First-principles data

Zr1.5Nb1.5Zn3N (Fd-3m), random alloy by r2SCAN → formation energy from the elements -0.7 eV atom⁻¹
orthorhombic UPtGe(001) slab (Imm2), terminated by half a plane of Pt over U and, on the other side, terminated by half a plane of Pt over 2 Ge by r2SCAN → average surface energy 1.62 J m⁻², tensile surface stress averaged over both faces and all in-plane directions 0.8 N/m
HfTiN (Cmmm), (110) surface, ending in half a plane of N over Hf by r2SCAN → mean of the two principal surface stresses (tension positive) 0.9 N/m
orthorhombic CdZnS2 (Pmc21), self-trapped hole polaron by r2SCAN (remark: no self-trapped carrier was found) → polaron self-trapping energy 0.00 eV